Computed values

crystal	symmetry	method	absorption cross section per particle volume (C_abs/V) for a small sphere immersed in water, 400 to 700 nm [μm²/μm³]	absorption cross section per particle volume (C_abs/V) for a small sphere immersed in water, 700 to 1350 nm [μm²/μm³]
SrCa2Zn6	P6/mmm	DFT (r2SCAN)	42	3.8